* Hg2ZnS3 in Cmc2_1, (100) slab, 12.1 Å film: HISS calculated band gap 2.35 eV
* Li2BaGeO4 in I-42m, (100) slab, 8.1 Å film: BEEF-vdW (remark: doubtful: it includes the strain energy of another functional's geometry) surface energy γ 0.82 J/m²
* Ni3Au2In2 in R-3m: r2SCAN+rVV10 atomic volume 15.5 Å³/atom
* Y3NiAlS7 in P6_3, P_{S} defect (site 3 of 3), 1 in 14: r2SCAN lattice parameter a 9.552 Å, c lattice constant 6.193 Å, average distance from the dopant site to its 5 nearest neighbors 2.639 Å, change in cell volume per atom 0.102 %
* Mn6IrCo in P-6m2, Pd_{Co} defect, 1 in 6: HSE06 density of states within about 0.4 eV of the Fermi energy 0.695 states/eV per atom
* ordered Mg0.5Zn0.5La2 in P4/mmm, Mg_{Zn}^× defect, 24-atom cell: r2SCAN density of states within about 0.4 eV of the Fermi energy 1.145 states/eV per atom
* AuCuZn2 in Pmmn, (100) surface, 8.8 Å film: PBEsol (remark: doubtful) density of states within about 0.2 eV of the Fermi energy 0.393 states/eV per atom
* HfWTi2C4 in R-3m, N substituting for C (next to 3 Hf and 3 Ti), 1 in 16: r2SCAN+SOC (remark: doubtful: the cells may differ in a second way, such as a distortion that only some of them made, so their differences needn't come from the stated change) density of states within about 0.4 eV of the Fermi energy 0.219 states/eV per atom
* MgZn5S2Se4 in Cm: PET-OMAD-S (machine-learned potential) ΔHf -0.81 eV/atom
* CaLa2SnN in P2/m: LDA density of states within about 0.4 eV of the Fermi energy 0.500 states/eV per atom
* PtNi3 in Cmmm, Ni_{Pt}^× defect, 32-atom cell: r2SCAN average outward relaxation of the first-neighbor shell around the defect -0.043 Å, largest host-atom relaxation distance 0.080 Å
* zincblende cadmium telluride in F-43m, Ru_{Cd} defect, 1 in 16: HSE06 net magnetic moment of the simulation cell (spin only) 2 Bohr magnetons, maximum local spin moment 1.444 Bohr magnetons
* Fe2NiB2 in P4/mbm: PBEsol+DMFT largest persistent d-electron local moment in the paramagnet 0.797 Bohr magnetons, largest instantaneous d-electron local moment 1.881 Bohr magnetons
* TiAu2Al in P4/mmm, (110) slab, 4.3 Å film: MS0 magnetic moment per atom 0.34 μB per atom
* H-phase Ti2AlC, Sc_{Ti} defect, 25% Sc: HSE06 density of states within about 0.4 eV of the Fermi energy 0.344 states/eV per atom
* CaBe2Ge2-type ThCo2P2, (100) slab, 8.0 Å film: LDA magnetic moment per atom 0.00 μB per atom
* ordered Hg0.2Zn0.8Te in Imm2, (100) slab, 6.5 Å film: LDA ionization potential 5.34 eV
* In3GaAs2Sb2 in Pmm2, Sn_{Sb} defect, 1 in 8: r2SCAN+D3(BJ)-ATM+SOC (remark: doubtful: it includes the strain energy of another functional's geometry) substitutional energy 0.91 eV
* Ta4MoSSe9 in R3m, neutral S-on-Se antisite (site 1 of 9), 45-atom cell: rVV10 density of states within about 0.4 eV of the Fermi energy 0.571 states/eV per atom
* ZrIr2Pd in P4/mmm, V_{Pd}^× defect, 32-atom cell: HSE06 density of states within about 0.4 eV of the Fermi energy 0.553 states/eV per atom
* Na2UO3 in C2/m: HSE06 maximum local spin moment 1.613 Bohr magnetons
* SrPd4In6 in I-42m, (001) surface, 10.0 Å film: r2SCAN density of states within about 0.2 eV of the Fermi energy 0.567 states/eV per atom
* Zr2Co2Al in Immm, B_{i}^× defect, 30-atom cell, from the pure elements: r2SCAN E_f -0.19 eV
* Ag5Sn in Cmmm, (100) surface, 4.2 Å film: EV93 calculated band gap 0.00 eV